Computed values

## MgHf₂Pt₂ (P4/mbm)
r2SCAN meta-GGA results
unscreened free-electron (Drude) plasma energy: 3.92 eV
minimum unscreened plasma energy over polarizations: 3.20 eV
first (lowest) plasmon energy: 14.55 eV
plasmonic figure of merit −ε′/ε″ at 633 nm: 0.05
solar-weighted absorptance of an optically thick sample: 41 %
T_vis of a 10 nm film: 29 %